hybrid DFT (HSE06) predicts that BeGa<sub>2</sub>SnP<sub>4</sub> [I-4] has a calculated bandgap of 1.75 eV.
hybrid DFT (HSE06) gives NaDyO<sub>2</sub> [C2/c] (remark: 4f levels left out) a calculated bandgap of 5.89 eV.
r²SCANh gives ScRhTe [F-43m] a calculated bandgap of 1.23 eV.
r²SCANh predicts that Ca<sub>15</sub>Zn<sub>4</sub>BeO<sub>20</sub> [P1] has a calculated bandgap of 4.50 eV.
hybrid DFT (HSE06) predicts that Cs2NaGdH6 [Fm-3m] has a calculated bandgap of 3.62 eV.
G0W0 with spin-orbit coupling predicts that Sc<sub>2</sub>O<sub>2</sub>Te [I4/mmm] has a calculated bandgap of 1.05 eV.
hybrid DFT (HSE06) gives Be<sub>2</sub>Al<sub>2</sub>O<sub>5</sub> [C222<sub>1</sub>] a calculated bandgap of 8.06 eV.
hybrid DFT (HSE06) predicts that Sr<sub>2</sub>BN<sub>2</sub>Br [R-3m] has a calculated bandgap of 3.53 eV.
DFT (r2SCAN) predicts that Pt<sub>8</sub>Sn [I4/mmm] has a calculated bandgap of 0.00 eV.
hybrid DFT (HSE06) gives BiZnF<sub>7</sub> [Imma] a calculated bandgap of 3.12 eV.
hybrid DFT (HSE06) predicts that Sr2(O2)(OH)2 [C2/m] has a calculated bandgap of 4.65 eV.
hybrid DFT (HSE06) gives Hf<sub>9</sub>W<sub>4</sub>S [P6<sub>3</sub>/mmc] a calculated bandgap of 0.00 eV.